r2SCAN+rVV10 predicts that a sheet of ZrSnS4 (space group P2/m) (4 layers) has an E_vac − E_VBM of 6.77 eV.